First-principles data

According to r2SCAN, the (100) surface plane of Ag₂Eu₃ (space group P4/mbm) (top layer Eu, then Ag) has a work function Φ of 2.60 eV.
At the r2SCAN level, the (001) surface plane of Al₈CoSc₂ (space group P4/mmm) (top layer ScAl, then 2 Al and ScAl) shows a work function Φ of 3.82 eV.
At the r2SCAN level, the (001) surface plane of Cu₄Ge₄Sc₃ (space group Immm) (top layer half a layer of Sc, then 2 Cu) shows a work function Φ of 3.52 eV.
At the r2SCAN level, the (101) surface of α-WB (space group I41/amd) (ending in half a plane of B over W and B) shows a work function Φ of 4.55 eV.
According to r2SCAN, the (111) surface plane of GaNSc₃ (space group Pm3̄m) (top layer Sc₃Ga, then N) has a work function Φ of 3.90 eV.
According to r2SCAN+rVV10, the (111) surface plane of antiperovskite InLa₃N (space group Pm3̄m) (top layer N, then La₃In) has a work function Φ of 3.35 eV.
At the r2SCAN level, the (110) surface plane of Ca₅Ga₃ (space group I4/mcm) (top layer Ga, then Ca₄Ga₂) shows a work function Φ of 3.67 eV.
At the r2SCAN level, the (010) surface plane of NbNi₃ (space group Pmmn) (top layer 2 Ni, then NbNi) shows a work function Φ of 4.68 eV.
According to r2SCAN, the (001) surface plane of GaLa₂Rh₂ (space group Cmce) (top layer half a layer of La, then Ga) has a work function Φ of 3.12 eV.
According to r2SCAN, the (101̄1) surface plane of La₃O₆Rh (space group R3̄) (top layer half a layer of Rh, then 2 O) has a work function Φ of 4.52 eV.
At the r2SCAN level, the (100) surface plane of AsCu₃F₁₂ (space group Im3̄m) (top layer 2 F, then F) (remark: The work function lies outside the usual range, so it may be wrong) shows a work function Φ of 9.63 eV.
At the r2SCAN level, the (101̄0) surface plane of Ba₅Mg₁₈Si₁₃ (space group P6̄2m) (top layer Ba, then Si) shows a work function Φ of 2.41 eV.
At the r2SCAN level, the (100) surface plane of HfSiV (space group P4/nmm) (top layer HfSiV, then HfSiV) shows a work function Φ of 4.14 eV.
At the r2SCAN level, the (110) surface plane of Cu₂InLa₂ (space group P4/mbm) (top layer Cu, then La₂Cu₂) shows a work function Φ of 3.77 eV.
According to r2SCAN, the (100) surface plane of CaGaPt (space group Pnma) (top layer Ca, then Ga) has a work function Φ of 2.48 eV.
According to r2SCAN, the (010) surface plane of Ge₂Sc₇Te₂ (space group Imm2) (top layer ScTe₂, then Sc) has a work function Φ of 4.01 eV.
At the r2SCAN level, the (201̄) surface plane of RhSc₅ (space group C2/m) (top layer half a layer of Sc, then Sc and Sc) shows a work function Φ of 3.13 eV.
At the r2SCAN level, the (100) surface plane of GeMg₃N (space group Pm3̄m) (top layer Mg₂N, then MgGe) shows a work function Φ of 3.43 eV.
At the r2SCAN level, the (101̄0) surface plane of D019 Mg₃Sn (top layer MgSn, then 2 Mg) shows a work function Φ of 4.00 eV.
According to r2SCAN, the (10-11) surface of ScFe6Ge4 (space group R-3m) (ending in Sc over Fe) has a work function Φ of 3.28 eV.
At the r2SCAN level, the (110) surface of antiperovskite Fe3RhN (space group Pm-3m) (ending in half a plane of Fe over FeRhN) shows a work function Φ of 3.89 eV.
According to r2SCAN, the (010) surface plane of cementite-type tricobalt carbide (top layer Co, then CoC) has a work function Φ of 4.27 eV.
According to r2SCAN, the (001) surface plane of MgO₆Pd₂Pt (space group Cmmm) (top layer Pd₂O₂, then MgPtO₄) has a work function Φ of 4.92 eV.
According to r2SCAN, the (101̄0) surface plane of DyNiP (space group P6₃/mmc) (top layer half a layer of Dy, then NiP) has a work function Φ of 2.88 eV.